Calculated properties

TPSS predicts that AlCu (Cmcm) has an electronic density of states near the Fermi level (within about 0.2 eV) of 0.281 states/eV per atom and a Fermi velocity averaged over the Fermi surface of 9.739 10⁵ m/s.
HSE predicts that InScSe2 (R3m) has a calculated band gap of 0.5 eV.
r2SCAN+D3(BJ)-ATM predicts that AlGaS2Se (Cm) (remark: doubtful: it includes the strain energy of another functional's geometry) has a ΔHf of -1.0 eV/atom.
r²SCAN predicts that B4GaP4Sb (Imm2) has a lowest zone-center optical phonon frequency (negative if imaginary) of 103.2 1/cm.